First-principles data

At the WC level, an Au atom occupying a Ni lattice site in 2H-barium nickelate (1 out of 6) shows a total magnetization of the cell of 1 μB and a largest local magnetic moment (spin contribution) of 0.311 μB. At the r2SCAN+rVV10 level, a Mn atom occupying a Nb lattice site in NbRh (P4/mmm, no. 123) (1 out of 16) shows a DOS within ~0.4 eV of E_F of 0.729 states/eV per atom. At the r2SCAN meta-GGA level, Sn substituting for Al in Ni4Cu3Al (Pmm2) (1 in 4) shows an energy of substitution of 1.85 eV. According to r2SCAN+SOC, Sr5InGa5 (P-6m2) has a DOS within ~0.4 eV of E_F of 0.514 states/eV per atom. According to PET-MAD-S 1.6+D3(BJ) (machine-learned potential), a neutral Rh vacancy defect (site 1 of 2) in P2Rh2Sr (P3221, no. 154) (30-atom supercell, elemental reference states) has an energy of formation of 2.80 eV. At the PET-OMAD-S+D3(BJ) (machine-learned potential) level, NaLiAl2Se4 (I-4) (remark: doubtful: it relaxed to a cell whose proportions differ from the given one's by over 8%) shows a Hill shear modulus of 7.29 GPa, a Hill-averaged Young's modulus of 20.26 GPa, a highest zone-center phonon frequency of the computed cell of 388.1 cm-1, a ΔH_mix relative to LiAlSe2 (I-42d) and NaAlSe2 (I-42d) of 20.90 meV atom⁻¹, a ν_H of 0.390 and a longitudinal wave speed c_L in a polycrystal of 3.358 km s⁻¹. According to r2SCAN meta-GGA, a neutral Y-on-Cu antisite in YPt2Cu (P4/mmm) (32-atom cell) has an average outward breathing displacement of the defect's nearest neighbours of 0.097 angstrom and a greatest distance moved by any host atom of 0.185 angstrom. At the GGA-PBEsol level, SiGeO4 (C2221) shows a mean atomic volume of 14.6 Å3/atom. At the GGA-PBEsol level, a neutral Cd vacancy defect (next to 1 Se and 3 Te) in Cd2SeTe (P3m1, no. 156) (36-atom supercell, elemental reference states) shows an energy of formation of 2.32 eV. According to r2SCAN meta-GGA, the (110) surface of Rh4CoNi4 (I4/mmm) (10.8 Å film) has a DOS within ~0.2 eV of E_F of 1.065 states/eV per atom, a spin polarization near the Fermi level of -48.76 % and a largest local magnetic moment (spin contribution) of 2.173 μB. At the GGA-PBEsol level, HfIr4TiZn2 (P4/mmm, no. 123) (remark: doubtful) shows a DOS within ~0.4 eV of E_F of 0.208 states/eV per atom. According to r2SCAN meta-GGA, a Mo atom occupying a Ru lattice site in hexagonal perovskite Ba3CaO9Ru2 (1 out of 4) (remark: not the ground state) has an energy of substitution of -4.23 eV. At the HSE06+D3(BJ) level, a neutral Sn-on-Te antisite (site 2 of 2) in Sn4S3Se3Te2 (Pm) (24-atom cell, from the pure elements) (remark: doubtful: it includes the strain energy of another functional's geometry) shows an energy of formation of 0.35 eV. According to PET-OMAD-S (machine-learned potential), a neutral Cu vacancy defect in BiCuSn (F-43m, no. 216) (24-atom supercell, elemental reference states) has an energy of formation of -0.18 eV. At the r2SCAN meta-GGA level, a neutral Nb vacancy defect in NbTa2 (I4/mmm, no. 139) (27-atom simulation cell) shows an average outward breathing displacement of the defect's nearest neighbours of -0.103 angstrom and a greatest distance moved by any host atom of 0.103 angstrom. At the r2SCAN meta-GGA level, a neutral P vacancy defect (site 3 of 3) in P4Se3Y8 (C2/m, no. 12) (30-atom supercell, elemental reference states) shows an energy of formation of 4.14 eV.